Simulation summary

single C atom inserted into amorphous Ta$_{36}$Si$_{14}$N$_{50}$, in one cell, at the most stable site, with nearby atoms Si 1.91, Ta 2.09, Ta 2.25, Ta 2.29, Ta 2.30 Å away, without zero-point energy
functional: PBEsol on rescaled r2SCAN geometries
remark: not checked against measurements; the glass itself settled at a site, which makes this unsure; a learned potential made the glass
solution energy at the most stable site (per atom, from diamond): 0.13 eV

single O atom inserted into amorphous Ti$_{35}$Al$_{15}$N$_{50}$, in one cell, at the most stable site, with nearby atoms Al 1.80, Al 1.89, Al 1.92, Ti 2.23 Å away, without zero-point energy
functional: RPBE on rescaled r2SCAN geometries
remark: not checked against measurements; a learned potential made the glass
energy change per atom on dissolving from triplet O$_2$ gas into the most stable site: -4.52 eV

single F atom inserted into amorphous TiN, mean over cells, without zero-point energy
functional: RPBE on rescaled r2SCAN geometries
remark: not checked against measurements; a cell of the glass isn't fully settled; a most stable site has a host atom moved to another place, and a lower one may have been missed; a learned potential made the glass
solution energy per atom at the most stable site relative to F$_2$ gas: -3.81 eV

single O atom inserted into amorphous Ti$_{42}$Si$_8$N$_{50}$, in one cell, at the most stable site, with nearby atoms Si 1.61, Ti 1.87, N 2.56 Å away, without zero-point energy
functional: RPBE on rescaled r2SCAN geometries
remark: not checked against measurements; a learned potential made the glass
energy change per atom on dissolving from triplet O$_2$ gas into the most stable site: -4.15 eV

single F atom inserted into amorphous W$_2$N, in one cell, at the most stable site, with nearby atoms W 2.22, W 2.26, N 2.42, N 2.47, N 2.52, W 2.58 Å away, without zero-point energy
functional: r²SCAN
remark: not checked against measurements; the glass itself settled at a site, which makes this unsure; a most stable site has a host atom moved to another place, and a lower one may have been missed; a learned potential made the glass
solution energy per atom at the most stable site relative to F$_2$ gas: -3.06 eV

single O atom inserted into amorphous TiN, in one cell, at the most stable site, with nearby atoms Ti 1.91, Ti 1.95, Ti 2.31 Å away, without zero-point energy
functional: PBEsol on rescaled r2SCAN geometries
remark: not checked against measurements; a most stable site has a host atom moved to another place, and a lower one may have been missed; a learned potential made the glass
energy change per atom on dissolving from triplet O$_2$ gas into the most stable site: -4.80 eV

single O atom inserted into amorphous Ta$_2$N, mean over cells, without zero-point energy
functional: PBEsol on rescaled r2SCAN geometries
remark: not checked against measurements; the glass itself settled at a site, which makes this unsure; a most stable site has a host atom moved to another place, and a lower one may have been missed; a learned potential made the glass
energy change per atom on dissolving from triplet O$_2$ gas into the most stable site: -4.03 eV

single F atom inserted into amorphous TaN, mean over cells, without zero-point energy
functional: PBEsol on rescaled r2SCAN geometries
remark: not checked against measurements; a learned potential made the glass
solution energy per atom at the most stable site relative to F$_2$ gas: -3.69 eV

single O atom inserted into amorphous Ru$_{70}$Ta$_{30}$, mean over cells, without zero-point energy
functional: PBEsol on rescaled r2SCAN geometries
remark: not checked against measurements; a most stable site has a host atom moved to another place, and a lower one may have been missed; a learned potential made the glass
energy change per atom on dissolving from triplet O$_2$ gas into the most stable site: -2.73 eV

single H atom inserted into amorphous Pd$_{80}$Si$_{20}$, mean over cells, without zero-point energy
functional: PBEsol on rescaled r2SCAN geometries
remark: the same calculation in r2SCAN missed its lab check on diffusion barriers; a learned potential made the glass
solution energy per atom at the most stable site relative to H$_2$ gas: -0.34 eV

an extra H atom in amorphous W2N, in one cell, at the most stable site, with nearby atoms W 1.85, W 1.88, W 1.94 Å away, without zero-point energy
functional: r²SCAN
remark: not checked against measurements; the glass itself settled at a site, which makes this unsure; a learned potential made the glass
solution energy per atom at the most stable site relative to H$_2$ gas: -0.15 eV

single F atom inserted into amorphous Mo$_2$C, in one cell, at the most stable site, with nearby atoms Mo 2.15, Mo 2.16, Mo 2.37 Å away, without zero-point energy
functional: RPBE on rescaled r2SCAN geometries
remark: not checked against measurements; a site's energy may be too low, if the glass itself settled; a most stable site has a host atom moved to another place, and a lower one may have been missed; a learned potential made the glass
solution energy per atom at the most stable site relative to F$_2$ gas: -1.60 eV

single H atom inserted into amorphous Ta$_{36}$Si$_{14}$N$_{50}$, in one cell, at the most stable site, with nearby atoms Ta 1.85, Ta 1.86, N 2.39 Å away, without zero-point energy
functional: PBEsol on rescaled r2SCAN geometries
remark: not checked against measurements; a learned potential made the glass
solution energy per atom at the most stable site relative to H$_2$ gas: -0.80 eV

an extra F atom in amorphous Ta2N, in one cell, at the most stable site, with nearby atoms Ta 2.21, Ta 2.32, Ta 2.71, Ta 2.78 Å away, without zero-point energy
functional: r²SCAN
remark: not checked against measurements; a most stable site has a host atom moved to another place, and a lower one may have been missed; a learned potential made the glass
solution energy per atom at the most stable site relative to F$_2$ gas: -3.99 eV

single Cl atom inserted into amorphous Ta$_{36}$Si$_{14}$N$_{50}$, in one cell, at the most stable site, with nearby atoms Ta 2.52, Ta 2.54, Ta 2.75, N 2.84, Ta 2.86, N 2.87, N 2.88 Å away, without zero-point energy
functional: RPBE on rescaled r2SCAN geometries
remark: not checked against measurements; a most stable site has a host atom moved to another place, and a lower one may have been missed; a learned potential made the glass
solution energy per atom at the most stable site relative to Cl$_2$ gas: -1.20 eV

single O atom inserted into amorphous W$_2$C, mean over cells, without zero-point energy
functional: r²SCAN
remark: not checked against measurements; a learned potential made the glass
energy change per atom on dissolving from triplet O$_2$ gas into the most stable site: -2.20 eV

single Cl atom inserted into amorphous TaN, in one cell, at the most stable site, with nearby atoms Ta 2.48, Ta 2.49, Ta 2.50, N 2.71, N 2.79, N 2.81, Ta 3.02 Å away, without zero-point energy
functional: RPBE on rescaled r2SCAN geometries
remark: not checked against measurements; a most stable site has a host atom moved to another place, and a lower one may have been missed; a learned potential made the glass
solution energy per atom at the most stable site relative to Cl$_2$ gas: -0.25 eV

an extra N atom in amorphous WSi2, in one cell, at the most stable site, with nearby atoms Si 1.72, Si 1.74, Si 1.76 Å away, without zero-point energy
functional: RPBE on rescaled r2SCAN geometries
remark: not checked against measurements; a learned potential made the glass
solution energy per atom at the most stable site relative to N$_2$ gas: -0.51 eV

single C atom inserted into amorphous Ta$_2$N, mean over cells, without zero-point energy
functional: r²SCAN
remark: not checked against measurements; a learned potential made the glass
solution energy at the most stable site (per atom, from diamond): -1.29 eV

single O atom inserted into amorphous Ta$_{36}$Si$_{14}$N$_{50}$, in one cell, at the most stable site, with nearby atoms Si 1.73, Ta 2.00, Ta 2.64 Å away, without zero-point energy
functional: PBEsol on rescaled r2SCAN geometries
remark: not checked against measurements; a learned potential made the glass
energy change per atom on dissolving from triplet O$_2$ gas into the most stable site: -3.96 eV

single O atom inserted into amorphous WSi$_2$, in one cell, at the most stable site, with nearby atoms Si 1.68, Si 1.71, W 2.28 Å away, without zero-point energy
functional: RPBE on rescaled r2SCAN geometries
remark: not checked against measurements; the glass itself settled at a site, which makes this unsure; a learned potential made the glass
energy change per atom on dissolving from triplet O$_2$ gas into the most stable site: -2.07 eV

single O atom inserted into amorphous Ti$_{35}$Si$_{22}$N$_{43}$, in one cell, at the most stable site, with nearby atoms Si 1.71, Ti 2.09, Ti 2.14, Ti 2.17, Ti 2.30 Å away, without zero-point energy
functional: r²SCAN
remark: not checked against measurements; a site's energy may be too low, if the glass itself settled; a most stable site has a host atom moved to another place, and a lower one may have been missed; a learned potential made the glass
energy change per atom on dissolving from triplet O$_2$ gas into the most stable site: -4.58 eV

single H atom inserted into amorphous Cu$_{50}$Zr$_{50}$, in one cell, at the most stable site, with nearby atoms Zr 2.04, Zr 2.08, Zr 2.11, Zr 2.11 Å away, without zero-point energy
functional: PBEsol on rescaled r2SCAN geometries
remark: the same calculation in r2SCAN missed its lab check on diffusion barriers; a learned potential made the glass
solution energy per atom at the most stable site relative to H$_2$ gas: -1.05 eV

single H atom inserted into amorphous Ti$_{37}$Al$_{27}$C$_{36}$, mean over cells, without zero-point energy
functional: r²SCAN
remark: not checked against measurements; a learned potential made the glass
solution energy per atom at the most stable site relative to H$_2$ gas: -0.48 eV

an extra Cl atom in amorphous WSi2, in one cell, at the most stable site, with nearby atoms W 2.38, W 2.45, Si 2.92 Å away, without zero-point energy
functional: r²SCAN
remark: not checked against measurements; a site's energy may be too low, if the glass itself settled; a most stable site has a host atom moved to another place, and a lower one may have been missed; a learned potential made the glass
solution energy per atom at the most stable site relative to Cl$_2$ gas: 0.81 eV

an extra C atom in amorphous TaN, in one cell, at the most stable site, with nearby atoms Ta 2.07, Ta 2.08, Ta 2.10, Ta 2.16, Ta 2.22 Å away, without zero-point energy
functional: r²SCAN
remark: not checked against measurements; a learned potential made the glass
solution energy at the most stable site (per atom, from diamond): -0.20 eV

single O atom inserted into amorphous Ru$_{50}$Ta$_{50}$, in one cell, at the most stable site, with nearby atoms Ta 2.07, Ta 2.11, Ta 2.12, Ta 2.27, Ta 2.29 Å away, without zero-point energy
functional: r²SCAN
remark: not checked against measurements; a learned potential made the glass
energy change per atom on dissolving from triplet O$_2$ gas into the most stable site: -3.44 eV

single N atom inserted into amorphous Ta$_2$N, in one cell, at the most stable site, with nearby atoms Ta 2.08, Ta 2.09, Ta 2.10, Ta 2.18, Ta 2.28 Å away, without zero-point energy
functional: r²SCAN
remark: not checked against measurements; a learned potential made the glass
solution energy per atom at the most stable site relative to N$_2$ gas: -2.32 eV

single B atom inserted into amorphous Ta$_2$N, in one cell, at the most stable site, with nearby atoms Ta 2.24, Ta 2.25, Ta 2.27, Ta 2.42, Ta 2.43, Ta 2.51, Ta 2.78 Å away, without zero-point energy
functional: RPBE on rescaled r2SCAN geometries
remark: not checked against measurements; a learned potential made the glass
solution energy at the most stable site (per atom, from α-rhombohedral B): -1.62 eV

single O atom inserted into amorphous Ta$_4$N, in one cell, at the most stable site, with nearby atoms Ta 2.11, Ta 2.12, Ta 2.14, Ta 2.16, Ta 2.20 Å away, without zero-point energy
functional: PBEsol on rescaled r2SCAN geometries
remark: not checked against measurements; a learned potential made the glass
energy change per atom on dissolving from triplet O$_2$ gas into the most stable site: -4.29 eV

single H atom inserted into amorphous TiN, in one cell, at the most stable site, with nearby atoms Ti 1.85, Ti 1.90, Ti 1.91 Å away, without zero-point energy
functional: r²SCAN
remark: not checked against measurements; a learned potential made the glass
solution energy per atom at the most stable site relative to H$_2$ gas: -0.69 eV

single H atom inserted into amorphous Ti$_{60}$Ni$_{40}$, in one cell, at the most stable site, with nearby atoms Ti 1.88, Ti 1.90, Ti 1.92, Ti 1.93 Å away, without zero-point energy
functional: PBEsol on rescaled r2SCAN geometries
remark: the same calculation in r2SCAN missed its lab check on diffusion barriers; a learned potential made the glass
solution energy per atom at the most stable site relative to H$_2$ gas: -0.85 eV